DFT results

## hexagonal CdS, interstitial ruthenium atom (Ru_i)
r²SCAN+rVV10 with HSE06 band edges results
remark: a lower state may be missing
zero-phonon transition energy for hole capture by the q = 0 defect: 1.75 eV
dFC (hole capture, initial charge state 0): 0.39 eV
mean phonon energy of the q → q + 1 hole-capture transition with q = 0: 25 meV
lower bound to the Huang-Rhys S factor for hole capture at a centre in charge state 0: 15.7
crossing-point barrier for nonradiative multiphonon hole capture by the center in charge state 0: 1.18 eV
luminescence band width at 300 K for capture of a hole by the defect with charge 0: 0.35 eV

## delta′-Al3Li
TASK results
remark: not checked against measurements
combined area of the spin-up and spin-down Fermi surfaces: 35.1 Å⁻²
vF (Fermi-surface average): 13.8 ×10⁵ m/s
density of states at the Fermi level: 0.265 states/(eV atom)

## Sn segregated to the Σ7 (21-30)[0001] symmetric tilt GB in hexagonal close-packed Ru, replacing Ru, 3.28 solute atoms per nm²
LAK + Landauer transport results
remark: the same calculation in r2SCAN missed its lab check on pure metals' clean boundaries; may not be converged
segregation-induced change in GB specific resistance: 0.334 fΩ m²
area-specific resistance: 0.912 fΩ m²
mean electron reflectivity: 57.2 %
ballistic Landauer conductance per unit area: 0.6271 ×10¹⁵ S/m²

## aqueous-phase deprotonation reaction [Mg(H2O)6]²⁺ → [Mg(OH)(H2O)5]⁺ + H⁺
ωB97M-V/C-PCM//B3LYP-D4 with no outer waters and a literature proton hydration energy results
remark: the same calculation in ωB97M-V/SMD missed its lab check
negative base-10 logarithm of the acid dissociation constant at 25 °C: 9.3

## α-Al2O3 (R-3c), Bi on Al's site
r²SCAN with HSE06 band edges results
highest thermodynamically stable charge state: 2 e
lowest charge state that is stable: -2 e

## isolated Co⁰–Br⁰ atom pair, pair energy minus the sum of the isolated-atom energies, lowest state found
scalar-relativistic PBE0 results
remark: not checked against measurements
V(r = 0.25 Å): 9712.4 eV
V(r = 0.3 Å): 6402.4 eV
V(r = 0.35 Å): 4279.1 eV
V(r = 0.4 Å): 2913.0 eV
V(r = 0.45 Å): 2062.0 eV
V(r = 0.5 Å): 1510.1 eV

## bare W(110), reaction MoCp2H2 → C10H11Mo* + H* (by C-H scission; MoCp2H2 = bis(cyclopentadienyl)dihydridomolybdenum) at a full inhibitor layer of acetylacetone (enol) (bound by Hacac → C5H7O2* + ½ H2; 2.7 per nm²), 1.48 nm² cell
r²SCAN+rVV10 results
remark: not checked against measurements; the inhibitors move aside, over an unknown barrier
ΔETS (vs. separated reactants): 2.00 eV
activation barrier from the adsorbed state: 2.57 eV
ΔE_rxn (separated reactants → adsorbed products): 1.29 eV

## a free-standing (101) film of 6 cation layers cut from polar orthorhombic (Pca21) HfO2, polar axis c, with 3 H2O taken up on each face and 1 × (H⁺ taken off on the positive face and H⁺ added on the negative face) per 36 Å² cell
r²SCAN on r²SCAN+rVV10 geometries results
remark: not checked against measurements; sensitive to the arrangement of H
difference in vacuum energy level, positively poled face minus negatively poled face: -0.19 eV